{"compound": "FrHPO3F", "space_group": "P-1, No. 2", "method": "HSE06 hybrid DFT", "calculated band-gap energy [eV]": 6.72}
{"compound": "Al2Ge2O7", "space_group": "P2_1/c, No. 14", "method": "r2SCAN meta-GGA", "C44 [GPa]": 70.7, "C55 [GPa]": 77.6, "C66 [GPa]": 66.3, "C15 [GPa]": 35.3, "C25 [GPa]": 16.3, "C35 [GPa]": 10.9}
{"compound": "Fr3Rb2(O2)4", "space_group": "C2/m, No. 12", "method": "HSE06 hybrid DFT", "calculated single-spin-channel band gap [eV]": 4.34}
{"compound": "La4YSn3", "space_group": "I4/mcm, No. 140", "method": "r2SCAN meta-GGA", "Curie temperature [K]": 130, "magnetic ordering temperature in the mean-field approximation [K]": 506, "Θ_CW [K]": 506, "magnon energy bandwidth [meV]": 315}
{"compound": "BaPdGaAl", "space_group": "R3m, No. 160", "method": "r2SCAN meta-GGA", "average atomic basin volume of barium from Bader analysis [Å3]": 31.0, "average atomic basin volume of palladium from Bader analysis [Å3]": 30.4, "average atomic basin volume of gallium from Bader analysis [Å3]": 23.0, "average atomic basin volume of aluminum from Bader analysis [Å3]": 15.4}
{"compound": "C18H17FO2S", "space_group": "P-1, No. 2", "method": "r2SCAN+rVV10", "average atomic basin volume of carbon from Bader analysis [Å3]": 10.3, "average atomic basin volume of hydrogen from Bader analysis [Å3]": 6.5, "average atomic basin volume of oxygen from Bader analysis [Å3]": 15.7, "average atomic basin volume of sulfur from Bader analysis [Å3]": 15.2, "average atomic basin volume of fluorine from Bader analysis [Å3]": 16.7}
{"compound": "C7H4Cl2N4", "space_group": "P2_1/c, No. 14", "method": "r2SCAN+rVV10", "average atomic basin volume of carbon from Bader analysis [Å3]": 9.6, "average atomic basin volume of hydrogen from Bader analysis [Å3]": 5.7, "average atomic basin volume of nitrogen from Bader analysis [Å3]": 13.2, "average atomic basin volume of chlorine from Bader analysis [Å3]": 29.5}
{"compound": "Ce2(CN2)NBr", "space_group": "Cmmm, No. 65", "method": "r2SCAN meta-GGA", "electron DOS effective mass [mₑ]": 0.70, "effective density of states in the conduction band at 300 K [cm^-3]": 1.5e+19, "energy separation to the next conduction band of the same spin [eV]": 0.30, "absolute energy difference between the majority- and minority-spin conduction band edges [eV]": 0.26, "hole effective mass [mₑ]": 13, "density of states effective mass of holes [mₑ]": 5.3}
{"compound": "RhPd2Au", "space_group": "R-3m, No. 166", "method": "r2SCAN meta-GGA", "rhodium 4d density of states at the Fermi energy per eV per rhodium atom": 1.53, "palladium 4d density of states at the Fermi energy per eV per palladium atom": 0.84, "gold 5d density of states at the Fermi energy per eV per gold atom": 0.15}
{"compound": "SrEu(OH)2I2", "space_group": "Cm, No. 8", "method": "r2SCAN meta-GGA", "nearest-neighbour O–H distance [Å]": 0.97, "nearest-neighbour Eu–O distance [Å]": 2.45, "nearest-neighbour Sr–O distance [Å]": 2.48, "nearest-neighbour H–I distance [Å]": 3.07}
{"compound": "NaSrBiCl6", "space_group": "P-31c", "method": "HSE06 hybrid DFT", "calculated band-gap energy [eV]": 5.13}
{"compound": "C7H10NO6P", "space_group": "P-1, No. 2", "method": "r2SCAN+rVV10", "electron mass 24° off the [1−10] direction [mₑ]": 2.9, "electron mass 16° off the [110] direction [mₑ]": 3.6, "electron effective mass at 8° from the normal to the ab plane [mₑ]": 13}
{"compound": "Sc3Zr2S8", "space_group": "C2/m, No. 12", "method": "r2SCAN meta-GGA", "volume [Å³/atom]": 21.7}
{"compound": "SrY4S5", "space_group": "C2/m, No. 12", "method": "r2SCAN meta-GGA", "average net Bader charge per Sr atom [e]": 1.41, "average net Bader charge per Y atom [e]": 1.75, "average net Bader charge per S atom [e]": -1.68}
{"compound": "ZnNi2SbO6", "space_group": "R3, No. 146", "method": "r2SCAN+U", "net μ_spin (SOC) [μB per formula unit]": 3.00}
{"compound": "Ba3Rh7Si2", "space_group": "R-3m, No. 166", "method": "r2SCAN meta-GGA", "ω_p [eV]": 2.63, "rms electron group velocity at E_F [×10⁵ m/s]": 3.00, "ρλ [×10⁻¹⁶ Ω m²]": 23.4, "smallest principal plasma frequency [eV]": 2.58, "largest principal plasma frequency [eV]": 2.72, "ρλ product along the best axis [×10⁻¹⁶ Ω m²]": 22.0}